DFT results

formula & functional & remark & result \\
\hline
trigonal GeO2(01-11) with a BaS(100) overlayer, lattice match 2 & r²SCAN+rVV10 with HSE06 band edges & - & VBM of BaS relative to GeO2 2.29 eV; CBM of BaS relative to GeO2 -0.0787 eV \\
Ag(100)/As2O5(100), lattice match 2 & r²SCAN+rVV10 & this method failed a lab check: work of separation & work of separation W_sep 1.55 J/m^2 \\
Ba2ZnN2(101) with a GaAs(110) overlayer, lattice match 3 & r²SCAN+rVV10 with HSE06 band edges & - & VBM of GaAs relative to Ba2ZnN2 -0.701 eV; CBM of GaAs relative to Ba2ZnN2 -0.578 eV \\
α-In2Se3 monolayer (octahedral In down) on a TiS2 electrode & r²SCAN+rVV10 & - & rigid work of separation 0.248 J/m^2; interfacial spacing 3.28 Å; WF of the contact 6.00 eV; vacuum level with the sheet relative to that without it -1.51 eV \\